Simulation summary

Compound  Space group  Theory  Result  expt.
cubic NbIrSb  F$\bar{4}$3m, cubic  DFT-PBE  density 11.07 g/cm³; energy above competing phases 120 meV/atom; cohesive energy 5.98 eV/atom; states at Fermi level 1.22 per eV per atom  -
monoclinic CoMnF$_{4}$  P2/m, monoclinic  r2SCAN+U  density 4.29 g/cm³  -
triclinic MnVO$_{3}$F$_{3}$  P1, triclinic  DFT-PBEsol  density 3.90 g/cm³  -
AuVF6  P2/m  r2SCAN+U  density 4.57 g/cm³; energy above competing phases 80 meV/atom  -
ilmenite-type MgIrO$_{3}$  -  DFT (r2SCAN)  density 8.25 g/cm³; energy above competing phases 141 meV/atom; cohesive energy 5.09 eV/atom; states at Fermi level 0.23 per eV per atom  -
triclinic BaBeGe$_{2}$Te$_{6}$  P1, triclinic  r2SCAN+rVV10  density 5.48 g/cm³; energy above competing phases 39 meV/atom; cohesive energy 3.46 eV/atom  -
K2MnTiSe4  I-4  DFT (r2SCAN)  density 3.35 g/cm³; cohesive energy 3.75 eV/atom  -
orthorhombic TiO$_{2}$  Pmmn, orthorhombic  r2SCAN+rVV10  density 4.03 g/cm³; energy above competing phases 69 meV/atom; cohesive energy 6.85 eV/atom  TiO2 (phase not stated): density = 4.25 g/cm³ (theoretical density), cohesive energy = 6.47 eV per atom
rhombohedral GaO(OH)  R3m, rhombohedral  DFT (r2SCAN)  density 4.85 g/cm³; energy above competing phases 24 meV/atom; cohesive energy 4.41 eV/atom  GaO(OH) (phase not stated): density = 5.23 g/cm³ (orthorhombic)
tetragonal LaPtBe  I4$_{1}$md, tetragonal  DFT (r2SCAN)  density 9.27 g/cm³; states at Fermi level 0.676 per eV per atom  -
trigonal AgGaP$_{2}$S$_{6}$  P$\bar{3}$1c, trigonal  r2SCAN+rVV10  density 3.50 g/cm³; energy above competing phases 19 meV/atom; cohesive energy 3.57 eV/atom  -
orthorhombic FrAlHBr$_{3}$  Pnma, orthorhombic  r2SCAN+rVV10  density 3.97 g/cm³; energy above competing phases 20 meV/atom  -